DFT results

At the DFT-r2SCAN level, MoPt2-type WPt₂ (-2.25% uniaxial strain along [100]) (remark: without LO-TO splitting) shows a highest Γ-point phonon frequency of 187 cm-1.
At the DFT (LDA) level, C54 TiGe2 (space group Fddd) (-1.5% uniaxial strain along [001], other dimensions held) (remark: without LO-TO splitting) shows a highest Γ-point phonon frequency of 344 cm-1.
According to DFT-PBEsol, Mn₅Fe (space group P-62m, No. 189) (+1.12% shear strain between [11-20] and [1-100]) (remark: without LO-TO splitting) has a highest Γ-point phonon frequency of 300 cm-1.
According to PET-OMat-S (machine-learned potential), HgCd₃Se₃Te (space group P3m1, No. 156) (on the lattice of HgZn3Se3Te) (remark: without LO-TO splitting) has a highest Γ-point phonon frequency of 227 cm-1.
According to PET-OMat-S (machine-learned potential), MgHg₂ZnTe₄ (space group P3m1, No. 156) (+1.12% shear strain between [11-20] and [0001]) (remark: without LO-TO splitting) has a highest Γ-point phonon frequency of 248 cm-1.
According to PET-OMat-S (machine-learned potential), HgYAuGa (space group F-43m) (remark: without LO-TO splitting) has a highest Γ-point phonon frequency of 139 cm-1.
At the DFT-r2SCAN level, TaCr (space group Pm-3m, No. 221) (remark: without LO-TO splitting) shows a highest Γ-point phonon frequency of 259 cm-1.
According to r2SCAN+D3(BJ)-ATM, K₂PdF₃Cl (space group Amm2, No. 38) (remark: without LO-TO splitting) has a highest Γ-point phonon frequency of 518 cm-1.
According to DFT-PBEsol, CaCu₂GaSi (space group I4mm, No. 107) (remark: without LO-TO splitting) has a highest Γ-point phonon frequency of 328 cm-1.
At the r2SCAN+rVV10 level, HPbSeCl (space group C2/m) (remark: without LO-TO splitting) shows a highest Γ-point phonon frequency of 2386 cm-1.
At the DFT-PBEsol level, CsZnSbCl6 (space group P312) (remark: without LO-TO splitting) shows a highest Γ-point phonon frequency of 254 cm-1.
At the DFT-PBEsol level, RbCdClBr₂ (space group P2₁/m, No. 11) (-0.75% biaxial strain in the (001) plane) (remark: without LO-TO splitting) shows a highest Γ-point phonon frequency of 251 cm-1.